[PBE] HfTiO4 (P-4m2), at 6 GPa: calculated minimum direct energy gap = 2.421 eV